Calculated properties

Q: What does r2SCAN give for a recoiling Ga atom in InGaAs2 (CuAu-ordered zinc blende structure, bonded to 4 As, 144-atom cell at 0 K, kicked about 3° off [-1-1-1], 68° from pointing at a bonded neighbour, on a line that passes 2.2 Å from the In atom 3.5 Å ahead, one trajectory after a recoil of 7.57 eV) (remark: not checked against measurements)?
A: The trajectory's peak potential energy above that of the defect-free crystal is 6.56 eV.

Task: estimate the r2SCAN molecular dynamics result for a recoiling N atom in Si2N2O (sinoite structure, axes c < b < a, bonded to 3 Si, 200-atom cell at 0 K, kicked about 3° off [100], 59° from pointing at a bonded neighbour, on a line that passes 1.1 Å from the O atom 2.5 Å ahead, one trajectory after a recoil of 18.8 eV).
Answer: excess potential energy over the defect-free crystal at t = 2.8 fs 1.61 eV, excess potential energy over the defect-free crystal at t = 3.5 fs 2.36 eV, excess potential energy over the defect-free crystal at t = 5.65 fs 4.58 eV, excess potential energy over the defect-free crystal at t = 7.96 fs 6.66 eV, excess potential energy over the defect-free crystal at t = 12.26 fs 10.45 eV and excess potential energy over the defect-free crystal at t = 17.54 fs 12.69 eV